- Pt2S3Se [P3m1], on the lattice of Sn2S3Se: PBE+D3(BJ) (remark: doubtful: the gap is so narrow that the bands may be inverted) hole mass (harmonic mean over directions) 1.868 m_e
- FeNi2Pt2 [No. 44]: PET-OMat-S (machine-learned potential) volume 13.2 Å³ per atom